Calculated properties

| crystal | functional | remark | E_m^[1-10] (Pd interstitial/interstitialcy) [eV] | E_m^[11-4] (Pd interstitial/interstitialcy) [eV] |
|---|---|---|---|---|
| GB diffusion of Pd in fcc Au, Σ9 (221)[1-10] symmetric tilt boundary | DFT-PBEsol | the same calculation in r2SCAN missed its lab check; may depend on the cell's width | 0.65 | 0.69 |